* reaction RuCl2(CO)3* → RuCl(CO)3* + Cl* on Ru/Si-terminated CsCl-type RuSi(110): rev-vdW-DF2 Ru–Cl distance in the transition state, breaking bond 3.28 Å, abs(ν_imag) at the TS, rigid slab 64 cm-1, q_Bader(ads) at the TS -1.16 e, zero-point energy contribution to the forward activation barrier -0.02 eV